Computed values

Formula & Case & Theory & Remark & Result \\
\hline
W(001)/o-Hf0.5Zr0.5O2/W(001) capacitor with an excess of 6.0 O/nm² & O atom (bonded to 2 W at 2.02 to 2.12 Å, 1 Zr at 2.17 Å and 1 La at 2.49 Å; bonded to the added La; 1.4 Å outside the electrode's outer plane that the polarization points towards) at La on Zr's site (2.7 Å into the orthorhombic Hf0.5Zr0.5O2 from the electrode's outer plane that the polarization points towards) in a stack & r²SCAN ΔSCF & atoms' shifts narrowly missed their lab check; one small model of the interface; the stack has a lower, rebuilt form; includes a wider rearrangement of the stack & core-level O 1s binding-energy shift (relative to the same atom without the defect) -0.45 eV \\
a-In-Zn-O (cation ratio In:Zn = 1:1) & O atom (bonded to 3 In and 1 Zn; 3.94 Å from the defect) at an O vacancy holding one H (charge -1; as H on metal; the missing O was bonded to 1 In and 2 Zn; nearest metals Zn at 1.7 Å, Zn at 1.9 Å, In at 2.1 Å, Zn at 3.3 Å and Zn at 3.5 Å) & r²SCAN & not checked against measurements; a learned potential made the glass; it may ionize in a larger cell; metals trap two of the electrons, and in HSE06 such forms are almost never as stable as charge +1; without the cell's charged background, about 0.2 eV higher per unit of positive charge; with the core hole its sign may differ & initial-state O 1s binding-energy shift (relative to its element's mean in the defect-free film) -0.03 eV; initial-state O 1s binding-energy shift (relative to the same atom without the defect) 0.05 eV \\
aqueous Si-O scission with H3PO4 as the etching species (Si(OH)3-OSiH3 cluster for SiO2) & no added explicit waters, c(etchant) = 1 mol dm⁻³, via an associative pathway & r²SCAN-D4/SMD//B3LYP-D4 & this method missed its lab check & Gibbs energy of the reactant complex relative to the separated reactants (25 °C) 10.2 kJ/mol; Gibbs energy of the first transition state relative to the separated reactants (Si-O forms and H transfer, 25 °C) 72.5 kJ/mol; Gibbs energy of the intermediate relative to the separated reactants (adduct, 25 °C) 59.4 kJ/mol; Gibbs energy of the product complex relative to the separated reactants (25 °C) 21.2 kJ/mol \\
clean monoclinic HfO2(-111) surface & band of the antisymmetric Hf-O stretch of O bonded to four Hf (one mode per cell) at the reacting site after the step HfCl3* → HfCl2* + Cl* (earlier: HfCl4 dissociates at its bond to Cl), simulation cell of 1.3 nm² & GGA-PBEsol & such values missed their lab check in r2SCAN+rVV10; the product may have lower forms; less sure, as it couples to atoms that were held & harmonic wavenumber 548 cm-1 \\